DFT results

rhombohedral CsICl<sub>2</sub> (11-20)/rhombohedral Sb<sub>2</sub>Te<sub>3</sub> (0001) was studied in r2SCAN+rVV10, where its separation work equals 0.227 J/m², its shortest interatomic distance across the interface equals 3.88 angstrom and its interfacial dipole shift equals 0.0292 eV. Within r2SCAN+rVV10 with HSE06 band edges, I-42d ZnSnSb2(100) on C2/c Lu2SiO5(10-1) is found to have a valence band lineup (film measured from the substrate) of 4.06 eV and a conduction band lineup (film measured from the substrate) of -2.09 eV. Within r2SCAN+rVV10, cubic TiN (100)/cubic RuSi (100) is found to have a shortest interatomic distance across the interface of 2.09 angstrom and an interfacial dipole shift of -1.85 eV. Within r2SCAN+rVV10 with HSE06 band edges, the antifluorite Li<sub>2</sub>O (111)/cubic CeO<sub>2</sub> (111) heterointerface is found to have a valence band lineup (film measured from the substrate) of 1.40 eV and a conduction band lineup (film measured from the substrate) of 4.59 eV. Within r2SCAN+rVV10, Fdd2 Y3Ge5(010) on Fm-3m Cu(110), fit 2 is found to have a separation work of 2.17 J/m², a shortest interatomic distance across the interface of 2.34 angstrom and a Φ(film) − Φ(substrate) of -0.988 eV. cubic ZrRh<sub>3</sub> (100)/cubic TiN (100) was studied in r2SCAN+rVV10, where its separation work equals 2.84 J/m², its shortest interatomic distance across the interface equals 2.08 angstrom and its Φ(film) − Φ(substrate) equals 1.96 eV. Ag (111)/TeO<sub>2</sub> (101) was studied in r2SCAN+rVV10, where its vertical distance across the interface equals 2.39 angstrom. the cubic ZnS (110)/cubic ZnSe<sub>2</sub> (110) heterointerface was studied in r2SCAN+rVV10 with HSE06 band edges, where its valence band lineup (film measured from the substrate) equals -1.37 eV and its conduction band lineup (film measured from the substrate) equals 0.383 eV. Within r2SCAN+rVV10, tetragonal MnAl (001)/cubic TaIr<sub>3</sub> (100) is found to have a separation work of 6.63 J/m², a shortest interatomic distance across the interface of 2.59 angstrom and a Φ(film) − Φ(substrate) of -0.659 eV. NbPt on amorphous Al2O3 was studied in DFT-r2SCAN (remark: a learned potential made the glass), where its work function of the separated electrode equals 4.14 eV and its unrelaxed W<sub>sep</sub> equals 2.20 J/m². hexagonal C (0001)/zircon-type YVO<sub>4</sub> (100) was studied in r2SCAN+rVV10 (remark: this method failed a lab check: work of separation), where its separation work equals 0.297 J/m². NiSi in contact with AlP (110) was studied in r2SCAN with HSE06 band edges (remark: this method failed a lab check: a barrier's change between two contacts on one III–V crystal; this method failed a lab check: a barrier's change between two nitrides or other such compounds on Si or Ge), where its Schottky barrier to the conduction band equals 0.619 eV and its Schottky barrier to the valence band equals 1.64 eV. hexagonal BeO (0001)A/trigonal BaMg<sub>2</sub>Sb<sub>2</sub> (0001), coincidence cell 2 was studied in r2SCAN+rVV10, where its separation work equals 1.25 J/m², its shortest interatomic distance across the interface equals 1.98 angstrom and its interfacial dipole shift equals -1.29 eV. Co(0001) on HfO2(−111) (baddeleyite structure) was studied in r2SCAN+rVV10 with HSE06 band edges, where its Schottky barrier to the conduction band equals 2.06 eV. the tetragonal RbAgO (110)/tetragonal BaS<sub>3</sub> (100) heterointerface was studied in r2SCAN+rVV10 with HSE06 band edges, where its valence band lineup (film measured from the substrate) equals 1.36 eV and its conduction band lineup (film measured from the substrate) equals 1.79 eV. Within DFT-r2SCAN, amorphous Ge0.9Zr0.1O2 on GaN (remark: a learned potential made the glass) is found to have a dielectric layer mass density of 3.61 g/cm³ and an insulator ε<sub>∞</sub> of 2.65. Within r2SCAN+rVV10 with HSE06 band edges, P-6m2 MoC(10-10) on Pa-3 MgSe2(100) (remark: this method failed a lab check: a barrier's change between two metals on one substrate) is found to have a Schottky barrier to the conduction band of 1.46 eV and a Schottky barrier to the valence band of 1.20 eV. the β-(Al<sub>0.25</sub>Ga<sub>0.75</sub>)<sub>2</sub>O<sub>3</sub>/β-Al<sub>0.25</sub>In<sub>0.25</sub>Ga<sub>1.5</sub>O<sub>3</sub> interface, pseudomorphic on β-Ga<sub>2</sub>O<sub>3</sub>(−201) was studied in a dielectric-dependent hybrid + spin-orbit coupling, where its conduction band lineup (second layer measured from the first layer) equals -0.257 eV, its theoretical band gap of the first layer equals 5.41 eV and its theoretical band gap of the second layer equals 5.05 eV. the rhombohedral InSe (0001)/monoclinic SrSiO<sub>3</sub> (11-1) heterointerface was studied in r2SCAN+rVV10 with HSE06 band edges, where its valence band lineup (film measured from the substrate) equals 2.59 eV and its conduction band lineup (film measured from the substrate) equals -2.74 eV. epsilon-Ti2N in P42/mnm was studied in r2SCAN+rVV10, where its work of adhesion to Cu(111) (r2SCAN+rVV10) equals 2.88 J/m², its r2SCAN+rVV10 interfacial energy with Cu(111) equals 2.27 J/m² and its r2SCAN+rVV10 wetting ratio with Cu(111) equals 0.77. Within r2SCAN+rVV10, rhombohedral NiTiO<sub>3</sub> (0001)/zinc-blende AlSb (111)A, coincidence cell 2 is found to have a separation work of 1.70 J/m², a shortest interatomic distance across the interface of 1.82 angstrom and an interfacial dipole shift of -1.06 eV. Within r2SCAN+rVV10 with HSE06 band edges, the cubic SrTiO<sub>3</sub> (100)/stannite Cu<sub>2</sub>CdSnTe<sub>4</sub> (001) heterointerface is found to have a valence band lineup (film measured from the substrate) of -1.64 eV and a conduction band lineup (film measured from the substrate) of 1.18 eV. the TiO<sub>2</sub> (100) (P4<sub>2</sub>/mnm)/hexagonal BeO (11-20) heterointerface was studied in r2SCAN+rVV10 with HSE06 band edges, where its valence band lineup (film measured from the substrate) equals 0.266 eV and its conduction band lineup (film measured from the substrate) equals -5.95 eV. tetragonal HgCdTe<sub>2</sub> (001) [zincblende (100)]/tetragonal CdZnTe<sub>2</sub> (001) [zincblende (100)], coincidence cell 2 was studied in r2SCAN+rVV10, where its separation work equals 0.715 J/m², its shortest interatomic distance across the interface equals 2.63 angstrom and its interfacial dipole shift equals -0.0784 eV. delafossite PtCoO<sub>2</sub> (01-12)/fcc Au (110), coincidence cell 2 was studied in r2SCAN+rVV10, where its separation work equals 1.70 J/m², its shortest interatomic distance across the interface equals 2.59 angstrom and its Φ(film) − Φ(substrate) equals -0.0601 eV. Within r2SCAN+rVV10, fcc Cu (110)/anti-bixbyite Mg<sub>3</sub>P<sub>2</sub> (110) (remark: this method failed a lab check: work of separation) is found to have a separation work of 1.81 J/m². the InGaAs (In fraction 0.625)/InAlAs (In fraction 0.625) interface, pseudomorphic on InP(001) was studied in HSE06 + spin-orbit coupling, where its conduction band lineup (second layer measured from the first layer) equals 0.428 eV, its valence band lineup (first layer measured from the second layer) equals 0.185 eV, its theoretical band gap of the first layer equals 0.536 eV and its theoretical band gap of the second layer equals 1.15 eV. Within r2SCAN+rVV10, bcc Na (110)/monoclinic HfO<sub>2</sub> (111) is found to have a shortest interatomic distance across the interface of 2.21 angstrom and an interfacial dipole shift of -0.201 eV. Sc<sub>10</sub>Pb<sub>4</sub>N<sub>3</sub> in I4/mmm, #139 was studied in DFT-r2SCAN, where its volume per atom equals 19.1 Å³/atom. Within r2SCAN+rVV10 with HSE06 band edges, the orthorhombic PbZrO<sub>3</sub> (001)/cubic CdS (100) heterointerface is found to have a valence band lineup (film measured from the substrate) of 0.394 eV and a conduction band lineup (film measured from the substrate) of 1.82 eV. Within r2SCAN+rVV10, orthorhombic Ru<sub>2</sub>Si (001)/monoclinic La<sub>2</sub>Si<sub>2</sub>O<sub>7</sub> (011) is found to have a shortest interatomic distance across the interface of 1.84 angstrom and an interfacial dipole shift of 3.15 eV. tetragonal AlInAs<sub>2</sub> (100) [zincblende (110)]/cubic BaSnO<sub>3</sub> (110), coincidence cell 2 was studied in r2SCAN+rVV10, where its separation work equals 1.87 J/m², its shortest interatomic distance across the interface equals 1.80 angstrom and its interfacial dipole shift equals 0.990 eV.